DFT results

interstitial H near the interface of Al2O3 on Si(001), 7.9 Å into the Si from interface 2, the lower (001) face of Si against Al2O3, bonded to 2 Si at charge +1, bonded to 1 Si at charge -1, Fermi level at the VBM of Si, against H2 molecules; HISS (remark: one site in one model; not checked against measurements); formation energy for a defect charge of 0 1.85 eV; formation energy for a defect charge of -1 2.84 eV
wurtzite GaN [P63mc], Ag on Ga's site, charge -1, spin 1/2, about C3v symmetry, nucleus: Ga with 4 N at 1.88 to 1.96 Å, 3.87 Å from the atom with the most spin, mean of 6 alike; HSE06 (remark: the isotropic part lacks core polarization); ⁶⁹Ga principal hyperfine coupling constant (smallest in magnitude) -6.37 MHz; ⁶⁹Ga A-tensor eigenvalue of intermediate magnitude -7.17 MHz; gallium-69 hyperfine parameter along the principal axis of strongest coupling -7.51 MHz
adsorbed N$_{2}$H$_{4}$ on an isolated S-deficient MoS$_{2}$ monolayer, one out of every 16 upper-face S atoms being absent, 0.72 intact molecules per nm²; ωB97M-V//r²SCAN+rVV10 (remark: not checked against measurements); ΔE$_{ads}$ (negative means binding) -0.42 eV
antipolar Pbca phase of Hf$_{0.5}$Zr$_{0.5}$O$_{2}$, epitaxially strained to the (101) plane of the polar phase at 0% biaxial strain, in its own lowest-energy orientation, single Hf$_{16}$Zr$_{16}$O$_{64}$ SQS; LDA (remark: not checked against measurements); shortest lattice parameter of the pseudocubic cell 4.997 Å; pseudocubic lattice parameter b$_{pc}$, with a$_{pc}$ ≤ b$_{pc}$ ≤ c$_{pc}$ 5.011 Å; largest of the three pseudocubic cell lengths 5.186 Å
rutile germanium dioxide [P4$_{2}$/mnm], Ge-site vanadium; HSE06 (remark: less sure for a partly filled d or f shell; the host's gap may be too narrow; this method missed its lab check); E(+/0) - E$_{VBM}$ 0.74 eV; E$_{CBM}$ - E(+/0) 3.03 eV; E(0/-) - E$_{VBM}$ 2.69 eV; E$_{CBM}$ - E(0/-) 1.09 eV
Cr at the symmetric Σ17 [001] tilt grain boundary with (530) boundary plane in bcc Mo, areal solute density 1/0.87 nm⁻²; r2SCAN (remark: not checked against measurements); E$_{seg}$^FS (substitutional site in bulk Mo → most stable site on either fracture surface, negative = bound) -0.88 eV
low quartz (silica), P–S defect pair (P$_{\mathrm{Si}}$–S$_{\mathrm{O}}$), charge 0, spin 1/2, about C1 symmetry, nucleus: Si with 3 O at 1.61 to 1.62 Å and 1 S at 2.06 Å, 3.32 Å from the atom with the most spin; DD-PBE0 on HSE06 geometries (remark: this charge is never the stable one; the isotropic part lacks core polarization); ²⁹Si isotropic hf coupling (A$_{xx}$ + A$_{yy}$ + A$_{zz}$)/3 -9.24 MHz; ²⁹Si anisotropic hyperfine parameter b (with A∥ = a + 2b) -1.69 MHz
H$_{2}$O adsorbate on Ir(211) precovered with acetylacetonate (acac) at an areal density of 1.6 nm⁻², 1.82 nm² cell, acac: acetylacetonate; r²SCAN+rVV10//rev-vdW-DF2 (remark: the same calculation in rev-vdW-DF2 missed its lab check on clean surfaces; the layer rearranges into a lower form than its reference; the search may have missed a lower arrangement of the layer); binding energy to the surface (negative if bound) -1.00 eV